SiO2 on (001) silicon (model 3), Si atom (bonded to 1 H at 1.59 Å and 3 Si at 2.31 to 2.33 Å; bonded to the added H; 7.4 Å into the Si from the interface) at interstitial H (charge +1; 8.3 Å into the Si from the interface) in a stack | HSE06 ΔSCF (remark: atoms' shifts narrowly missed their lab check; one small model of the interface; the frozen core made Si's shifts 12% too large in test molecules) | Si 2p CLS vs. the average BE inside defect-free Si: 1.07 eV